Computed values

Pb3InO [No. 221] by PBEsol => formation energy -0.30 eV per atom
Pd6Cu2AgZn3 [No. 2] by PBEsol => formation energy -0.25 eV per atom
NbVPd8 [No. 65] by LDA (remark: doubtful: it includes the strain energy of another functional's geometry) => formation energy -0.17 eV per atom
YSc2In3N6 [No. 156] by LDA (remark: doubtful: it includes the strain energy of another functional's geometry) => formation energy -1.08 eV per atom